Within SevenNet-l3i5 (machine-learned potential), Si substituting for As (site 1 of 3) in La2RhCo3As4 (C222) (1 in 12) is found to have an energy of substitution of 0.05 eV.
A La_{U} center in B3ReU (P63/mmc) (1 in 6) was studied in r2SCAN+SOC, where its energy of substitution equals 1.85 eV.
A (100) film of Rh5Ge3 (about 14 Å thick, with Pd for the outermost Rh) was studied in r2SCAN meta-GGA, where its work function equals 4.47 eV.
BeCdSSe (11-20) (P3m1) (17.1 Å film) was studied in PET-OMAD-S (machine-learned potential), where its surface formation energy equals -0.03 J m-2.
A La_{Ca} center in Ca6IrSr2 (Fm-3m) (1 in 24) was studied in HSE06 hybrid DFT, where its energy of substitution equals -0.36 eV.
CsRbS4Sb2 (100) (C2) (19.7 Å film) was studied in vdW-DF-C09, where its valence band maximum below the vacuum level equals 4.29 eV.
Within DFT (PBEsol), a neutral Co vacancy (site 2 of 3) in FeCo3B4 (Pm) (32-atom cell) is found to have a DOS near EF (about ±0.4 eV) of 0.608 states/eV per atom, a spin polarization near the Fermi level of -20.56 %, a total spin magnetic moment of the cell of 2.743 μB and a highest spin moment of any atom of 0.769 μB.
Within DFT (PBEsol), a Cu_{Pt} center (4-fold site) in MnPt3Si4Sr2 (C222) (1 in 9) is found to have a DOS near EF (about ±0.4 eV) of 0.520 states/eV per atom, a spin polarization near the Fermi level of -6.60 %, a total spin magnetic moment of the cell of 8.484 μB and a highest spin moment of any atom of 2.870 μB.
A Nb_{Hf} center in AlGe4Hf2 (P-4m2) (1 in 8) was studied in DFT (PBEsol), where its energy of substitution equals 0.49 eV.
Within SevenNet-l3i5 (machine-learned potential), PtRu6 (10-11) (R-3m) (9.3 Å film) is found to have a surface formation energy of 2.61 J m-2.
AlGaSc (Pnma) was studied in r2SCAN+rVV10 (remark: doubtful: it includes the strain energy of another functional's geometry), where its ΔHf equals -0.61 eV/atom.
A (111) film of YbSn3 (about 11 Å thick, with Ge for the outermost Sn) was studied in DFT (PBEsol), where its work function equals 3.67 eV.
S substituting for Cl (2-fold site) in ICl (Cm) (1 in 16) was studied in rVV10 (remark: doubtful: it relaxed to a cell whose proportions differ from the given one's by over 8%), where its total spin magnetic moment of the cell equals 1 μB and its highest spin moment of any atom equals 0.368 μB.
Within HSE06 hybrid DFT, a (110)-oriented slab of Al5CoCuPt (about 8 Å thick, with Ni for the outermost Al) is found to have a DOS near EF (about ±0.2 eV) of 0.290 states/eV per atom, a spin polarization near the Fermi level of -16.57 % and a highest spin moment of any atom of 1.926 μB.
Cu2MnS4Si (100) (I-42m) (10.6 Å film) was studied in HSE06 hybrid DFT, where its calculated band-gap energy equals 1.31 eV.
Within r2SCAN+D4, Bi2O6U (11-20) (P-3m1) (7.7 Å film) is found to have a CBM depth below vacuum of 3.67 eV.
A S_{Mo} (q = 0) center (site 1 of 2) in Mo2S8SnW (P3m1) (36-atom cell) was studied in rVV10, where its avg. 1NN radial relaxation around the defect (+ outward, − inward) equals 0.091 Å and its largest displacement of a host atom equals 0.140 Å.
A Mg_{Ge} center in Ge2Nb (P3212) (1 in 18) was studied in DFT (PBEsol), where its energy of substitution equals 0.71 eV.
Within r2SCAN meta-GGA, a V_{Al} (q = 0) center in a sheet of AlCuTe2 (36-atom cell, from the pure elements) (remark: doubtful) is found to have a formation energy of 2.09 eV.
Within r2SCAN meta-GGA, GaO3Si (P-31m) is found to have a reciprocal of the direction-averaged inverse hole effective mass of 0.604 mₑ.
Within LC-ωPBE, a Mn_{Re} center (7-fold site) in I3Re (P21/m) (1 in 6) is found to have a total spin magnetic moment of the cell of 0.000 μB.
A 2D form of SSeZr (P2/m) (2 layers) was studied in r2SCAN+rVV10, where its CBM depth below vacuum equals 5.37 eV.
Y2PdGa (P21/m) was studied in r2SCAN+SOC, where its DOS near EF (about ±0.4 eV) equals 0.614 states/eV per atom.
An Ag_{Al} (q = 0) center in Ag5Al (P4/mmm) (24-atom cell, Ag-rich) was studied in r2SCAN+D3(BJ)-ATM, where its formation energy equals 0.04 eV.
Within r2SCAN meta-GGA, a V_{O} (q = 0) center (site 1 of 5) in NbO12Ti5 (C2/m) (36-atom cell, from the pure elements) (remark: doubtful) is found to have a formation energy of 5.58 eV.
Within vdW-DF2, NbTi5 (010) (Amm2) (9.8 Å film) is found to have a calculated band-gap energy of 0.00 eV.
A neutral Ge vacancy in Y6Ge2SbSe3 (P-1) (36-atom cell, from the pure elements) was studied in r2SCAN meta-GGA, where its formation energy equals 3.07 eV.
Br2Cl2MgRb2 (100) (I4/mmm) (12.5 Å film) was studied in HSE06 hybrid DFT, where its calculated smallest direct gap equals 5.037 eV.
Within PET-MAD-S 1.6 (machine-learned potential), Cd5S3Te2 (R3m) is found to have a volume of 28.9 Å³/atom.
A Li_{Zn} center (site 1 of 2) in AgTi12Zn3 (P4/mmm) (1 in 6) was studied in DFT (PBEsol), where its DOS near EF (about ±0.4 eV) equals 1.348 states/eV per atom.
Within r2SCAN meta-GGA, N substituting for C (next to 3 Si and 1 Ti) in NbTi2Si2C5 (P3m1) (1 in 15) is found to have a unit-cell edge length a of 3.216 Å, a cell length c of 13.57 Å, an average nearest-neighbor distance at the 4-coordinate dopant site of 1.984 Å and a per-atom volume change ΔV/V0 of -0.648 %.
Sc3RuCo2Ga3 (P31m) was studied in HSE06 hybrid DFT (remark: doubtful: the run may have ended in a false, metastable or unconverged electronic or spin state), where its DOS near EF (about ±0.4 eV) equals 0.611 states/eV per atom, its spin polarization near the Fermi level equals -25.77 % and its highest spin moment of any atom equals 1.644 μB.